First-principles data

MoO3-II, vanadium dopant on a Mo site, 1 in 8 / LDA+U / calculated widest gap near the Fermi level: 1.136 eV / calculated gap between filled and empty levels: 0.000 eV [observed: undoped MoO3 (α, orthorhombic, Pnma): optical gap = 3.1 eV (powder, 298 K, approximate, UV-Vis diffuse reflectance)]
Mg3PAs (#6), Ag dopant on a Mg site (AgMg) (site 2 of 3), 1 in 18 / SCAN / calculated widest gap near the Fermi level: 1.169 eV / calculated gap between filled and empty levels: 0.000 eV
tungsten cobalt silicide (WCoSi) (#62) / PW91 / calculated band gap: 0.00 eV
Hg5Se2Te3 (#5), (100) slab, 20.5 Å film / GGA-PBE / ionization potential: 5.34 eV
CuFeI4 (P2/m), sheet, 2 layers / rev-vdW-DF2 / net moment: 0.76 μB per atom
W4SeS7, neutral S vacancy (site 3 of 3) in a sheet, 36-atom cell / GGA-PBEsol / calculated widest gap near the Fermi level: 1.384 eV / calculated gap between filled and empty levels: 1.384 eV
NiAs-type SnCu (#194), neutral Sn-on-Cu antisite defect (SnCu), 32-atom cell / DFT-LDA / density of states within about 0.4 eV of the Fermi level: 0.369 states/eV per atom
FeSi-type MnSi, (001) slab, 6.8 Å film / DFT-LDA / net moment: 0.91 μB per atom
AlTaO4 (Pbcn), (010) surface, 5.6 Å film / PET-MAD-S 1.6 (machine-learned potential) / surface energy: 0.99 J/m²
InGaAl2N4 (P-42m), Si substituting for Al, 1 in 8 / r²SCAN / lattice constant a: 4.554 Å / lattice constant c: 4.575 Å / mean distance from the doped site to its 4 nearest neighbours: 1.788 Å / change in volume per atom: 0.197 %
HfO2 (P42/nmc), (100) surface, 7.1 Å film / HSE06@PBE / calculated smallest direct gap: 5.555 eV [observed: bulk HfO2 (phase not stated): smallest direct gap = 5.9 eV]
2H-CaGe2, (11-20) slab, 6.0 Å film / GGA-PBE (remark: doubtful: it includes the strain energy of another functional's geometry) / surface energy: 0.75 J/m²
quartz (SiO2) (#154), (0001) slab, 12.7 Å film / r2SCAN+D3(BJ) / ionization potential: 8.70 eV [observed: SiO2 (amorphous): ionisation energy = 9.4 eV]
gallium bismuth selenide (Ga2BiSe4) (#126), Zn dopant on a Ga site (ZnGa) (site 1 of 2), 1 in 8 / DFT-LDA (remark: doubtful: it includes the strain energy of another functional's geometry) / substitution energy: 1.06 eV
intermetallic WMo (#11), (001) slab, 20.7 Å film / DFT-LDA (remark: doubtful: it includes the strain energy of another functional's geometry) / surface energy: 3.40 J/m²
barium titanium molybdenum oxide (Ba2TiMoO6) (#123), neutral O vacancy (VO) (next to 1 Mo and 1 Ti), 30-atom cell, from the pure elements / GGA-PBEsol / defect formation energy: 5.49 eV